Computed values

With DFT-r2SCAN, we obtain for the (100) surface of Y4AlSe3 (I4/mmm, #139) a surface energy σ of 0.7 J/m².

Calculations on the (001) surface of monoclinic Mo9O26 (P2/c, #13) with DFT-r2SCAN yield a surface energy σ of 0.9 J/m².

Calculations on the (31-2) surface of Fe3Co7 (C2/m, #12) with DFT-r2SCAN yield a surface energy σ of 2.5 J/m².

With DFT-r2SCAN, we obtain for the (103) surface of Zr2TcAl (P4/mmm) a surface energy σ of 2.0 J/m².

Calculations on the (10-1) surface of Ba8Sr7Bi8In8IrO48 (P1, #1) with DFT-PBEsol yield a surface energy σ of 0.8 J/m².

With DFT-r2SCAN, we obtain for the (110) surface of Mg3ZnTe4 (P-43m) a surface energy σ of 0.4 J/m².

Calculations on the (010) surface of GaAlTe3 (Cc, #9) with DFT-r2SCAN yield a surface energy σ of 0.3 J/m².

With r2SCAN+rVV10, we obtain for the (10-10) surface of trigonal kalsilite (KAlSiO4) a surface energy σ of 1.4 J/m².